Q: What does HSE06-D3(BJ)//r²SCAN+rVV10 give for the reaction Cl* + Hf(MeCp)2Me(OMe) → OMe* + Hf(MeCp)2MeCl (Hf(MeCp)2Me(OMe) = methoxo(methyl)bis(methylcyclopentadienyl)hafnium) on Cl-covered α-cristobalite SiO$_2$(101) (Cl coverage 4.9 nm⁻²) (1.63 nm² supercell) (remark: not checked against measurements)?
A: The ΔE$_{rxn}$ (separated reactants → adsorbed products) is -1.30 eV, the reaction energy from the separated reactants to the separated products is -0.78 eV and the energy of desorption of the volatile product is 0.52 eV.

Task: estimate the HSE06-D3(BJ)//r²SCAN+rVV10 result for tetraisopropoxohafnium adsorbed on amorphous HfO$_2$ with 6.7×10¹⁴ OH/cm² (2.39 nm² supercell) (remark: not checked against measurements; one patch of a glass that a learned potential made).
Answer: non-dissociative adsorption energy (negative if bound) -3.51 eV

Q: What does rev-vdW-DF2//r²SCAN+rVV10 give for the reaction [C4H9S]* + MoO2(acac)2 → acac* + [C4H9S]MoO2(acac) (MoO2(acac)2 = bis(acetylacetonato)dioxomolybdenum) at a full inhibitor layer of butanethiol (bound by BuSH → C4H9S* + ½ H2; 5.6 per nm²) on clean TiN(100) surface (1.78 nm² supercell) (remark: not checked against measurements; from a constrained structure, not a true saddle; its electronic state is in doubt; the reference layer relaxed to a lower form)?
A: The ΔE$_{TS}$ (vs. separated reactants) is 6.58 eV and the E$_{TS}$ − E$_{IS}$, with the adsorbed state as initial state (IS) is 7.12 eV.

Q: What does r²SCAN+rVV10 give for the reaction HfCl4 → HfCl3* + Cl* at a full inhibitor layer of butyltrihydroxysilane (bound by Si(nBu)(OH)3 → SiC4H11O3* + ½ H2; 5.1 per nm²), less one molecule per cell, on clean Ru(0001) (1.57 nm² supercell) (remark: not checked against measurements; the reference layer relaxed to a lower form; the top may be a constrained point on the way into the layer)?
A: The ΔE$_{TS}$ (vs. separated reactants) is 0.11 eV and the change in transition-state energy due to the inhibitor (inhibited − uninhibited, most favorable site on each) is 2.93 eV.

Task: estimate the transition-state theory on optB88-vdW//r²SCAN+rVV10 result for tetrakis(ethylmethylamido)hafnium adsorbed on a full inhibitor layer of aniline (bound by aniline → C6H6N* + ½ H2; 2.7 per nm²), less one molecule per cell, on bare W(110) (1.48 nm² cell) (remark: not checked against measurements; with estimated vibrations).
Answer: Arrhenius E$_a$ for molecular desorption at 250 °C 1.29 eV, lg(k$_{des}$/s⁻¹), molecular desorption, T = 150 °C 5.1, lg(k$_{des}$/s⁻¹), molecular desorption, T = 250 °C 8.0 and lg(k$_{des}$/s⁻¹), molecular desorption, T = 350 °C 10.0

Task: estimate the rev-vdW-DF2//r²SCAN+rVV10 result for the reaction Ru(acac)3 → Ru(acac)2* + acac* (Ru(acac)3 = tris(acetylacetonato)ruthenium) on clean Cu(111) (1.48 nm² supercell) (remark: r2SCAN+rVV10 missed its lab check on barriers; a lower, reacted state exists; the saddle may be that of another motion).
Answer: E$_{TS}$ − E$_{IS}$, with the adsorbed state as initial state (IS) 0.43 eV